Compound; Space group; Case; Method; Remark; E_surf [J/m²]; expt.
monoclinic ordered Mg0.6Zn0.4O; C2/m, #12; (100)-oriented surface, 4.3 Å film; GGA-PBEsol; -; 2.61; -
tetragonal intermetallic TaRuNiAl; P4mm, #99; (110)-oriented surface, 6.4 Å film; GGA-PBEsol; doubtful: it includes the strain energy of another functional's geometry; 2.17; -
monoclinic ordered Pt2Ge0.5Si0.5; C2/m, #12; (100)-oriented surface, 6.6 Å film; PET-OMAD-S (machine-learned potential); -; 1.38; -
β-Co; -; (111)-oriented surface, 8.0 Å film; revPBE; doubtful: it includes the strain energy of another functional's geometry; 2.22; Co (Fm-3m): mean surface energy 2.282 J/m² (high temperature, near melting point)